Calculations on the magnesium titanium tungsten nitride Mg₃TiWN₅ (space group Cm, no. 8) with r²SCAN, from the optical spectrum yield an intraband plasma energy ħω_p of 2.62 eV.

With r²SCAN, from the optical spectrum, we obtain for the copper aluminum sulfide Cu₄AlS₅ (space group I4̄, no. 82) an intraband plasma energy ħω_p of 2.97 eV.

Calculations on the iron cobalt germanide FeCo₁₄Ge (space group P4/mmm, no. 123) with r²SCAN, from the optical spectrum yield an intraband plasma energy ħω_p of 4.66 eV.

Calculations on the tantalum arsenide Ta₉As (space group P4/nmm, no. 129) with r²SCAN+rVV10, from the optical spectrum yield an intraband plasma energy ħω_p of 6.12 eV.

Calculations on the indium tin oxide In₃SnO₆ (space group Ia3̄, no. 206) with r²SCAN, from the optical spectrum yield an intraband plasma energy ħω_p of 3.10 eV.

Calculations on Tm2HfN3 (space group Immm) with r²SCAN, from the optical spectrum yield an intraband plasma energy ħω_p of 5.59 eV.

With r²SCAN, from the optical spectrum, we obtain for the lanthanum yttrium oxide La₂Y₂O₅ (space group R3̄m, no. 166) an intraband plasma energy ħω_p of 2.53 eV.

With r²SCAN, from the optical spectrum, we obtain for the silver bromide Ag₄Br (space group Cmcm, no. 63) an intraband plasma energy ħω_p of 4.14 eV.

Calculations on LiPd₂Al₄ intermetallic (space group Fd3̄m, no. 227) with r²SCAN, from the optical spectrum yield an intraband plasma energy ħω_p of 7.36 eV.

With r²SCAN, from the optical spectrum, we obtain for Bi5Ga4O11 (space group Pmc21) (wavelength: 555, thickness: 200) an intraband plasma energy ħω_p of 2.45 eV.

With r²SCAN, from the optical spectrum, we obtain for LiMg₂SbP (space group Immm, no. 71) an intraband plasma energy ħω_p of 3.73 eV.

Calculations on SrY₂B₁₅H₂ (space group I4/mmm, no. 139) with r²SCAN, from the optical spectrum yield an intraband plasma energy ħω_p of 3.95 eV.

Calculations on Sc₁₈O₄N₁₃H (space group P4/mmm, no. 123) with r²SCAN, from the optical spectrum yield an intraband plasma energy ħω_p of 3.60 eV.

With r²SCAN, from the optical spectrum, we obtain for CaLaIn₆ intermetallic (space group Fm3̄m, no. 225) an intraband plasma energy ħω_p of 5.75 eV.

With r²SCAN+rVV10, from the optical spectrum, we obtain for YTe3 (space group P21/m) (wavelength: 795, thickness: 10) an intraband plasma energy ħω_p of 2.64 eV.

With r²SCAN+rVV10, from the optical spectrum, we obtain for LiMg3Pd2AgSn3 (space group P3m1) an intraband plasma energy ħω_p of 6.18 eV.

Calculations on the copper aluminum germanide Cu₉Al₃Ge (space group P4̄3m, no. 215) with r²SCAN, from the optical spectrum yield an intraband plasma energy ħω_p of 3.65 eV.

With r²SCAN+rVV10, from the optical spectrum, we obtain for LaMn2ThTe8 (space group P4mm) (wavelength: 633, thickness: 10) an intraband plasma energy ħω_p of 4.52 eV.

Calculations on PbCuOSe (space group P4/nmm, no. 129) with r²SCAN, from the optical spectrum yield an intraband plasma energy ħω_p of 2.93 eV.

Calculations on K8NbMo7O24 (space group Pm-3m) with r²SCAN, from the optical spectrum yield an intraband plasma energy ħω_p of 4.61 eV.

With r²SCAN, from the optical spectrum, we obtain for the barium scandium oxide BaSc₄O₆ (space group Cmcm, no. 63) an intraband plasma energy ħω_p of 2.71 eV.

Calculations on Li₇Mg₆Pd₆AgSn₇ (space group R3, no. 146) (wavelength: 633, thickness: 10) with r²SCAN+rVV10, from the optical spectrum yield an intraband plasma energy ħω_p of 5.43 eV.

Calculations on WMn₂ intermetallic (space group P6₃/mmc, no. 194) with r²SCAN, from the optical spectrum yield an intraband plasma energy ħω_p of 2.00 eV.

Calculations on Pr₂CuSn₄ intermetallic (space group Pnma, no. 62) with r²SCAN, from the optical spectrum yield an intraband plasma energy ħω_p of 3.33 eV.